Simulation summary

When PtNi2TeO6 (R3) (-0.8% uniaxial strain along [11-20]) is calculated with MACE-MPA-0 (machine-learned potential), the strain-induced change in total energy is 0.305 meV per atom and the uniaxial normal stress (compression negative) is -1.036 GPa. We ran PBE on ZnSiAsSb (R3m) (-0.5% biaxial strain in the (0001) plane) and found that its lattice parameter along the a axis is 4.151 Å, its unit cell dimension c is 20.48 Å, its mass per unit volume is 4.730 g cm⁻³, its mean nearest-neighbor separation is 2.525 Å, its shortest As–neighbor distance in the first coordination shell is 2.496 Å and its largest As–ligand distance in the first coordination shell is 2.552 Å. We ran HSE06@PBE on GeSnO4 (P21/c) and found that its calculated band gap is 2.47 eV. We ran HSE06 on a 2D sheet of ZrTe2I2 (on the lattice of ThTe2I2) and found that its calculated smallest direct gap is 1.691 eV. When Ba4HfZrPb2O12 (P4/mmm) is calculated with SevenNet-0 (machine-learned potential), the E_form is -2.53 eV per atom. When Rb2NaBiCl6 (P4/mmm) (-1% biaxial strain in the (001) plane) is calculated with LDA, the strain-induced change in total energy is 1.494 meV per atom and the direction-averaged in-plane stress σip (positive for tension) is -0.803 GPa. We ran LDA on Na3LiS4 (P-3m1) (-1.2% biaxial strain in the (0001) plane) and found that its V/N is 18.8 A^3/atom. When MnCoNi6 (P4/mmm) (-2% uniaxial strain along [001]) is calculated with PBEsol, the calculated band gap is 0.00 eV.